Crystal  Case  Theory  Remark  Result
S occupying Al sites at the coincidence-lattice interface of RuAl(110) against Si-terminated SiC(111) of the 3C polytype  one solute per 1.64 nm² of interface, lattice-matched at 13:20 surface cells with a 16.1° twist, mismatch strain of 0.8% and -1.3% taken up by SiC  r2SCAN  not checked against measurements; an idealized interface, with no sites tried inside the SiC; the host has moments that may be an artifact  free-surface segregation energy from a substitutional site in bulk RuAl (negative if bound) (solute on the RuAl fracture surface) -1.44 eV
Ru substituting for Al at the metastable form of the coincidence interface of RuAl(110) with O-terminated α-quartz SiO2(0001)  one antisite atom per 1.26 nm², matched at 10:6 surface cells, rotated by 0°, SiO2 strained by 1.1% and -1%  r2SCAN  not checked against measurements; an idealized interface, with no sites tried inside the SiO2; the partner has distorted; the clean interface may be only metastable; the host has moments that may be an artifact; the interface was relaxed in a higher electronic state; the conductor would break within itself first; the fracture surfaces are metastable; the bare oxygen-rich face may have a lower form  free-surface segregation energy from a substitutional site in bulk RuAl (negative if bound) (antisite atom on the RuAl fracture surface) -0.13 eV